formula & symmetry & functional & E$_{form}$ [eV/atom] & measured \\
\hline
diphosphorus trisulfide (P$_{2}$S$_{3}$) & P2$_{1}$/c, #14 & DFT (LDA) & -0.26 & P2S3 (phase not stated): formation enthalpy = -19.2 kcal/mol, or -0.167 eV/atom (relative to white phosphorus) \\